DFT results

Crystal; Symmetry; Case; Theory; Remark; Result
HfSiO₄; I4₁/amd; Y_Hf-P_Si associate, q = +1, S = 1/2, approximate Cs symmetry; r²SCAN on HSE06 geometries; -; "total net spin on hafnium atoms -0.03 electrons; total net spin on oxygen atoms 1.05 electrons; total net spin on phosphorus atoms 0.00 electrons; total net spin on silicon atoms -0.03 electrons; total net spin on yttrium atoms 0.00 electrons"
HfO2; Pca21; La on Hf's site next to Ta on Hf's site, charge +1, spin 1/2, about C1 symmetry; DFT-HSE06; "a lower, rearranged state exists; the electron may be partly the host's own"; "total net spin on hafnium atoms -0.02 electrons; total net spin on lanthanum atoms 0.03 electrons; total net spin on oxygen atoms 0.99 electrons; total net spin on tantalum atoms 0.00 electrons"
HfZrO₄; Pc; Ta_Hf center, polar orthorhombic polymorph, (001) planes occupied alternately by hafnium and zirconium, defect with net charge -2, electron spin 1/2 and symmetry close to C1; PBEsol on HSE06 geometries; this charge is never the stable one; "total net spin on hafnium atoms 0.12 electrons; total net spin on oxygen atoms 0.28 electrons; total net spin on tantalum atoms 0.49 electrons; total net spin on zirconium atoms 0.10 electrons"